When a Mg atom (bonded to 6 C, and to O of the surface) of intact adsorbed MgCp2 on dried amorphous SiO2, with strained, exposed Si and 1.4 free OH per nm² (coverage 0.69 per nm²) is calculated with r2SCAN ΔSCF on r2SCAN+rVV10 geometries (remark: its lab check passed, but had no case like this; one small patch, and a learned potential made the glass; the surface is metastable, as it has a lower form; partly dissociated, with a bond stretched by over 18%; its calibration, in a metal, may not carry over; at best metastable, as a reacted form is lower), the binding energy E$_{b}$ of the magnesium 2p3/2 level with respect to the vacuum level of the surface without adsorbates (calibrated to one measured line) is 57.28 eV.
We ran r2SCAN ΔSCF on r2SCAN+rVV10 geometries on a surface Mg atom (bonded to 5 O, and to Cl of the adsorbate; level with the adsorbate-free surface's top heavy atom) beside the adsorbed product of the step Si2Cl6 → SiCl3* + SiCl3* (SiCl3 = trichlorosilyl) on bare MgO(100) (coverage 0.71 per nm²) (remark: its lab check passed, but had no case like this; its calibration, in a metal, may not carry over; the product may have lower forms) and found that its binding energy E$_{b}$ of the magnesium 2p3/2 level with respect to the vacuum level of the surface without adsorbates (calibrated to one measured line) is 54.06 eV.